S substituting for Ni at the Σ3 (111)[1-10] symmetric tilt grain boundary in CsCl-type NiAl, one solute atom per 0.57 nm² | r²SCAN (remark: not checked against measurements) | lowest segregation energy, referenced to a substitutional site in bulk NiAl (negative values favour segregation) -1.56 eV